Computed values

| Crystal | System | Method | Remark | Result |
|---|---|---|---|---|
| amorphous SiO2 with 4.1 OH per nm² | reaction O-[C6H15Si]* + HfCp(NMe2)3 → O-Hf(C5H5)(NMe2)2* + [C6H15Si]NMe2 (HfCp(NMe2)3 = (cyclopentadienyl)tris(dimethylamido)hafnium) at a full inhibitor layer of butyl(dimethylamino)dimethylsilane (bound by SiMe2(nBu)(NMe2) + H* → SiC6H15* + C2H7N; 2.1 per nm²), less one molecule per cell,, 1.45 nm² cell | rev-vdW-DF2//r2SCAN+rVV10 | not checked against measurements; from a constrained structure, not a true saddle; one patch of a glass that a learned potential made; the slab has a lower form | E_TS relative to the separated reactants 0.98 eV; E_TS − E_IS, with the adsorbed state as initial state (IS) 1.93 eV |
| a-Si3N4 with an areal density of 4.3 per nm² for NH2 and 4.3 per nm² for NH | reaction N-H* + MoF6 → N-MoF5* + HF at a full inhibitor layer of acetic acid (bound by AcOH + NH2* → C2H3O2* + NH3; 4.3 per nm²), less one molecule per cell,, 1.16 nm² supercell | rev-vdW-DF2//r2SCAN+rVV10 | not checked against measurements; its edge-sharing tetrahedra may be unusually reactive; one patch of a glass that a learned potential made; the slab has a lower form | E_TS relative to the separated reactants 0.62 eV; E_TS − E_IS, with the adsorbed state as initial state (IS) 1.15 eV; E_TS(inhibited) − E_TS(uninhibited), each at its best site 1.00 eV; ΔE, separated reactants → adsorbed products -0.69 eV; E(separated products) − E(separated reactants) -0.26 eV |
| bare Ru(0001) | reaction MoCl5 → MoCl4* + Cl* at a full inhibitor layer of trimethoxy(propyl)silane (bound by Si(nPr)(OMe)3 → SiC6H15O3* + ½ H2; 1.9 per nm²), less one molecule per cell,, 1.57 nm² cell | rev-vdW-DF2//r2SCAN+rVV10 | not checked against measurements | E_TS relative to the separated reactants -5.28 eV; E_TS − E_IS, with the adsorbed state as initial state (IS) 0.17 eV; E_TS(inhibited) − E_TS(uninhibited), each at its best site -0.20 eV |